First-principles data

an isolated pair of neutral Br and La atoms, lowest electronic state found, relative to the separate atoms
functional: scalar-relativistic MP2
remark: not checked against measurements
interaction energy (1.8 Å apart): 8.452 eV
interaction energy (2 Å apart): 0.898 eV
interaction energy (2.2 Å apart): -2.712 eV
interaction energy (2.4 Å apart): -4.264 eV

isolated Fe⁰–Cs⁰ atom pair, lowest electronic state found, relative to the separated-atom limit
functional: scalar-relativistic r²SCAN
remark: not checked against measurements
interaction energy (0.7 Å apart): 668.8 eV
interaction energy (0.8 Å apart): 411.4 eV
interaction energy (0.9 Å apart): 252.5 eV
interaction energy (1 Å apart): 155.4 eV
interaction energy (1.1 Å apart): 98.27 eV
interaction energy (1.2 Å apart): 64.26 eV

isolated O⁰–Ti⁰ atom pair, lowest electronic state found, relative to the separated-atom limit
functional: scalar-relativistic LDA
remark: not checked against measurements
interaction energy (0.125 Å apart): 8859.5 eV
interaction energy (0.15 Å apart): 6486.6 eV
interaction energy (0.2 Å apart): 3755.7 eV
interaction energy (0.25 Å apart): 2333.8 eV
interaction energy (0.3 Å apart): 1541.6 eV
interaction energy (0.35 Å apart): 1074.6 eV

isolated Fe⁰–La⁰ atom pair, lowest electronic state found, relative to the separated-atom limit
functional: scalar-relativistic PBE0
remark: not checked against measurements
interaction energy (1.3 Å apart): 26.18 eV
interaction energy (1.4 Å apart): 14.18 eV
interaction energy (1.5 Å apart): 6.882 eV
interaction energy (1.6 Å apart): 2.624 eV
interaction energy (1.8 Å apart): -0.703 eV
interaction energy (2 Å apart): -1.752 eV

an isolated pair of neutral Hg and Bi atoms, lowest electronic state found, relative to the separate atoms
functional: scalar-relativistic r²SCAN
remark: not checked against measurements
interaction energy (0.45 Å apart): 8522.9 eV
interaction energy (0.5 Å apart): 5973.3 eV
interaction energy (0.6 Å apart): 3197.6 eV
interaction energy (0.7 Å apart): 1838.3 eV
interaction energy (0.8 Å apart): 1098.0 eV
interaction energy (0.9 Å apart): 677.7 eV

isolated Ti⁰–Cr⁰ atom pair, lowest electronic state found, relative to the separated-atom limit
functional: scalar-relativistic LDA
remark: not checked against measurements
interaction energy (0.2 Å apart): 9918.3 eV
interaction energy (0.25 Å apart): 6155.8 eV
interaction energy (0.3 Å apart): 3959.2 eV
interaction energy (0.35 Å apart): 2643.8 eV
interaction energy (0.4 Å apart): 1839.6 eV
interaction energy (0.45 Å apart): 1331.4 eV

isolated He⁰–Sn⁰ atom pair, lowest electronic state found, relative to the separated-atom limit
functional: scalar-relativistic PBE0
remark: not checked against measurements
interaction energy (1.4 Å apart): 4.162 eV
interaction energy (1.5 Å apart): 2.792 eV
interaction energy (1.6 Å apart): 1.890 eV
interaction energy (1.8 Å apart): 0.880 eV
interaction energy (2 Å apart): 0.409 eV
interaction energy (2.2 Å apart): 0.182 eV

isolated H⁰–I⁰ atom pair, lowest electronic state found, relative to the separated-atom limit
functional: scalar-relativistic ωB97M-V
remark: not checked against measurements
interaction energy (0.25 Å apart): 699.6 eV
interaction energy (0.3 Å apart): 470.3 eV
interaction energy (0.35 Å apart): 325.1 eV
interaction energy (0.4 Å apart): 231.3 eV
interaction energy (0.45 Å apart): 169.3 eV
interaction energy (0.5 Å apart): 127.0 eV

isolated He⁰–Li⁰ atom pair, lowest electronic state found, relative to the separated-atom limit
functional: scalar-relativistic MP2
remark: not checked against measurements
interaction energy (0.6 Å apart): 22.72 eV
interaction energy (0.7 Å apart): 14.01 eV
interaction energy (0.8 Å apart): 8.659 eV
interaction energy (0.9 Å apart): 5.382 eV
interaction energy (1 Å apart): 3.380 eV
interaction energy (1.1 Å apart): 2.161 eV

isolated Co⁰–Zn⁰ atom pair, lowest electronic state found, relative to the separated-atom limit
functional: scalar-relativistic PBE0
remark: not checked against measurements
interaction energy (1.2 Å apart): 35.51 eV
interaction energy (1.3 Å apart): 22.77 eV
interaction energy (1.4 Å apart): 14.70 eV
interaction energy (1.5 Å apart): 9.310 eV
interaction energy (1.6 Å apart): 5.803 eV
interaction energy (1.8 Å apart): 1.998 eV

an isolated pair of neutral K and La atoms, lowest electronic state found, relative to the separate atoms
functional: scalar-relativistic LDA
remark: not checked against measurements
interaction energy (1.2 Å apart): 80.55 eV
interaction energy (1.3 Å apart): 56.24 eV
interaction energy (1.4 Å apart): 39.61 eV
interaction energy (1.5 Å apart): 27.92 eV
interaction energy (1.6 Å apart): 19.75 eV
interaction energy (1.8 Å apart): 9.788 eV

isolated Zn⁰–Bi⁰ atom pair, lowest electronic state found, relative to the separated-atom limit
functional: scalar-relativistic LDA
remark: not checked against measurements; lacks spin-orbit coupling, which matters here
interaction energy (1.8 Å apart): 4.886 eV
interaction energy (2 Å apart): 1.332 eV
interaction energy (2.2 Å apart): -0.062 eV
interaction energy (2.4 Å apart): -0.466 eV
interaction energy (2.6 Å apart): -0.532 eV
interaction energy (2.8 Å apart): -0.577 eV

isolated Si⁰–Ge⁰ atom pair, lowest electronic state found, relative to the separated-atom limit
functional: scalar-relativistic PBE0
remark: not checked against measurements
interaction energy (0.5 Å apart): 887.9 eV
interaction energy (0.6 Å apart): 509.7 eV
interaction energy (0.7 Å apart): 289.6 eV
interaction energy (0.8 Å apart): 170.3 eV
interaction energy (0.9 Å apart): 104.9 eV
interaction energy (1 Å apart): 67.20 eV

isolated S⁰–Ar⁰ atom pair, lowest electronic state found, relative to the separated-atom limit
functional: scalar-relativistic MP2
remark: not checked against measurements; less sure, as one determinant describes the pair poorly
interaction energy (0.15 Å apart): 10227.1 eV
interaction energy (0.2 Å apart): 5875.2 eV
interaction energy (0.25 Å apart): 3717.2 eV

an isolated pair of neutral Fe and Cu atoms, lowest electronic state found, relative to the separate atoms
functional: scalar-relativistic PBE0
remark: not checked against measurements
interaction energy (0.6 Å apart): 615.1 eV
interaction energy (0.7 Å apart): 346.4 eV
interaction energy (0.8 Å apart): 206.5 eV
interaction energy (0.9 Å apart): 126.2 eV
interaction energy (1 Å apart): 77.20 eV
interaction energy (1.1 Å apart): 47.51 eV

isolated P⁰–Ar⁰ atom pair, lowest electronic state found, relative to the separated-atom limit
functional: scalar-relativistic Hartree-Fock
remark: not checked against measurements
interaction energy (0.15 Å apart): 9692.8 eV
interaction energy (0.2 Å apart): 5580.0 eV
interaction energy (0.25 Å apart): 3520.1 eV
interaction energy (0.3 Å apart): 2407.8 eV
interaction energy (0.35 Å apart): 1751.5 eV
interaction energy (0.4 Å apart): 1250.5 eV